Calculated properties

We ran r2SCAN on La₂Pd [Fd3̄m, #227] and found that its crystal density is 7.20 g/cm3, its formation energy ΔE_cp relative to the most competing phases is 81 meV per atom, its atomisation energy per atom is 4.49 eV atom⁻¹ and its N(E_F) is 0.84 per eV per atom.

We ran r2SCAN+rVV10 on BaAgP [P63/mmc] and found that its shear modulus μ is 37 GPa and its Young modulus is 93 GPa.

We ran r2SCAN+D4 on alpha-Sb₂Te₃ (orbitals: Sb Te) and found that its energy cost of exfoliation per unit area (ΔE_exf) is 16.5 meV Å⁻², its Sb s-projected share of the highest occupied states of the isolated monolayer is 17 %, its monolayer VBM Sb(p) fraction is 1 %, its Te s-projected share of the highest occupied states of the isolated monolayer is 0.00 %, its monolayer VBM Te(p) fraction is 80 % and its monolayer CBM Sb(s) fraction is 2 %.

We ran r2SCAN+rVV10, without spin-orbit coupling, averaged at 300 K, over all directions on La₆XeO₁₂ [R3̄, #148] and found that its average hole effective mass is 1.63 mₑ.

We ran r2SCAN on In₂P₃N₇ [P4̄2₁m, #113] and found that its net spin moment is 0.00 μ_B/atom.

When KMnO2 [Cmcm] is calculated with r2SCAN+U, the B_0 is 41 GPa.

When Tc2Si [I4/mmm] is calculated with r2SCAN, the shear modulus μ is 151 GPa and the Young modulus is 387 GPa.

We ran r2SCAN on the NiPd₄ (101) surface [I4/m, #87] and found that its work function Φ is 4.70 eV.

When the (0001) surface of Hf3SnC2 [P63/mmc] is calculated with r2SCAN (remark: on the Hf side of (0001), with the saddle 0.64 eV below the gas), the r2SCAN activation energy for H₂O dissociation from the gas phase is 0.00 eV.

When H₂TeO₄ [P2₁/c, #14] (scheme: MBD, parts: layers) is calculated with HSE06+TS (on r2SCAN+rVV10's structures), the exfoliation energy from HSE06 with the Tkatchenko–Scheffler correction is 24.9 meV Å⁻².

When Sc₂Ni₂In [P4/mbm, #127] is calculated with r2SCAN, the crystal density is 6.33 g/cm3, the formation energy ΔE_cp relative to the most competing phases is 14 meV per atom, the atomisation energy per atom is 4.48 eV atom⁻¹ and the N(E_F) is 0.53 per eV per atom.

We ran r2SCAN+rVV10 on MgZn₂Cl₆ [P3̄1m, #162] and found that its volume per atom is 21.3 Å^3/atom.

When Ta₁₀Te₅Se₁₄ [R3, #146] is calculated with r2SCAN+rVV10, the volume per atom is 23.0 Å^3/atom.

We ran r2SCAN on LaPdNH2 [P4/mmm] and found that its B_0 is 136 GPa.

We ran r2SCAN on RuIrSb₂Te₂ [P2₁/c, #14] and found that its B_0 is 120 GPa.

When KVF₆ [Ia3̄, #206] is calculated with r2SCAN, the volume per atom is 15.3 Å^3/atom.

When the KLa₂Te₃ (101̄0) surface [P6₃/mmc, #194] is calculated with r2SCAN+rVV10, the work function Φ is 2.72 eV.

When CaBe₂Al₂N₄ [P4/m, #83] is calculated with HSE06, the theoretical bandgap energy is 4.08 eV.

We ran r2SCAN on AgPS [Pnma, #62] and found that its B_0 is 61 GPa.

When Mo₂ReAl [Fm3̄m, #225] is calculated with r2SCAN, the formation enthalpy is -0.03 eV atom⁻¹.

We ran r2SCAN on HfCu₂Si₂ [I4/mmm, #139] and found that its net spin moment is 0.00 μ_B/atom.

We ran r2SCAN on RuPd7 [P63/mmc] and found that its volume per atom is 15.0 Å^3/atom.

When Li₂VF₆ [P2/m, #10] is calculated with r2SCAN+rVV10, the volume per atom is 10.6 Å^3/atom.

We ran r2SCAN+rVV10 on Ag₂Hg₂TiF₁₈ [P3̄, #147] and found that its net spin moment is 0.00 μ_B/atom.